Simulation summary

Task: estimate the DFT-r2SCAN result for Na4Sc3VSe8 (space group R-3m).
Answer: distance to the next valence band of its spin 0.00 eV

Task: estimate the DFT-r2SCAN result for WPtCuO₆ (space group Pc).
Answer: distance to the next valence band of its spin 0.09 eV

Task: estimate the r2SCAN+U result for MoNd₃O₇ (space group P2₁2₁2₁).
Answer: distance to the next valence band of its spin 0.00 eV

Task: estimate the r2SCAN+U+rVV10 result for VI₃ (vanadium triiodide) (space group C2/c).
Answer: distance to the next valence band of its spin 0.00 eV

Task: estimate the r2SCAN+U result for Mg2Mn2Ta2O9 (space group P-3c1).
Answer: distance to the next valence band of its spin 0.00 eV

Task: estimate the DFT-r2SCAN result for MoPaSc₂O₈ (space group Cmmm).
Answer: distance to the next valence band of its spin 1.71 eV

Task: estimate the r2SCAN+U result for W₂CrNaO₈ (space group P2/c).
Answer: distance to the next valence band of its spin 0.00 eV

Q: What does DFT-r2SCAN give for Pa₂MnCuO₈ (space group P1)?
A: The distance to the next valence band of its spin is 0.27 eV.

Task: estimate the DFT-r2SCAN result for KCoTiSe3 (space group P21/m).
Answer: distance to the next valence band of its spin 0.14 eV

Task: estimate the r2SCAN+rVV10 result for VCoS₃ (space group P2₁/m).
Answer: distance to the next valence band of its spin 0.40 eV

Q: What does r2SCAN+U+rVV10 give for RbCdNiCl6 (space group C2)?
A: The distance to the next valence band of its spin is 0.00 eV.

Task: estimate the r2SCAN+U+rVV10 result for NiPbNa₂Cl₆ (space group R3).
Answer: distance to the next valence band of its spin 0.12 eV

Q: What does r2SCAN+U give for KTl2CeCl6 (space group P21/c)?
A: The distance to the next valence band of its spin is 0.00 eV and the distance to the valence top of the other spin is 1.52 eV.

Task: estimate the r2SCAN+rVV10 result for C12H16Br2CuN4O4 (space group P21/c).
Answer: distance to the next valence band of its spin 0.00 eV and distance to the valence top of the other spin 0.32 eV

Task: estimate the DFT-r2SCAN result for NpGdBa₂O₆ (space group Fm-3m).
Answer: distance to the next valence band of its spin 0.63 eV

Q: What does r2SCAN+U give for PbNi2F9 (space group C2)?
A: The distance to the next valence band of its spin is 0.13 eV.

Task: estimate the r2SCAN+rVV10 result for C₁₈H₁₀BrFNNiS₁₀ (space group P1).
Answer: distance to the next valence band of its spin 0.44 eV

Task: estimate the DFT-r2SCAN result for CoCu₂GeSe₄ (space group Pmn2₁).
Answer: distance to the next valence band of its spin 0.10 eV

Q: What does r2SCAN+U+rVV10 give for MnNa₆Br₆Cl₂ (space group Fm-3m)?
A: The distance to the next valence band of its spin is 0.11 eV.

Task: estimate the DFT-r2SCAN result for Gd₄N₂Se₃ (space group C2/m).
Answer: distance to the next valence band of its spin 0.45 eV

Task: estimate the r2SCAN+rVV10 result for PaHgCl₄ (space group Imma).
Answer: distance to the next valence band of its spin 0.00 eV and distance to the valence top of the other spin 0.43 eV

Task: estimate the DFT-r2SCAN result for Li₆Gd(BO₃)₃ (lithium gadolinium borate) (space group P2₁/c).
Answer: distance to the next valence band of its spin 0.00 eV

Task: estimate the r2SCAN+U result for CoTiP₂O₈ (space group P1).
Answer: distance to the next valence band of its spin 0.21 eV and distance to the valence top of the other spin 0.83 eV

Task: estimate the r2SCAN+U result for Li2ScTiO4 (space group Imm2).
Answer: distance to the next valence band of its spin 2.69 eV

Q: What does r2SCAN+rVV10 give for PdCu₂F₈ (space group C2/m)?
A: The distance to the next valence band of its spin is 0.00 eV.

Q: What does DFT-r2SCAN give for K₃PuO₄(OH)₂·2H₂O (space group P2₁/c)?
A: The distance to the next valence band of its spin is 0.00 eV and the distance to the valence top of the other spin is 0.02 eV.

Task: estimate the r2SCAN+U result for MnAg₂F₈ (space group P-3m1).
Answer: distance to the next valence band of its spin 0.00 eV

Q: What does DFT-r2SCAN give for CmP₅ (space group P2₁/m)?
A: The distance to the next valence band of its spin is 0.14 eV.

Q: What does r2SCAN+rVV10 give for KNaIrCl6 (space group P-31c)?
A: The distance to the next valence band of its spin is 0.00 eV.

Task: estimate the DFT-r2SCAN result for ZnNpO4 (space group Cmmm).
Answer: distance to the next valence band of its spin 0.54 eV

Task: estimate the DFT-r2SCAN result for TcAgLiCl₆ (space group P-31c).
Answer: distance to the next valence band of its spin 0.05 eV

Q: What does DFT-r2SCAN give for Fe₂TlS₃ (space group P2₁/m)?
A: The distance to the next valence band of its spin is 0.00 eV.